Calculated properties

Task: estimate the r²SCAN+rVV10 result for a single H2S molecule on pristine free-standing 2D SiO2 (hexagonal bilayer) (in its well within the opening).
Answer: longest S-H bond length in the molecule 1.341 Å, widening of the opening (mean in-plane move of the nearest atoms away from the guest) 0.05 Å, largest displacement of an atom of the sheet 0.14 Å and net spin moment 0.00 μB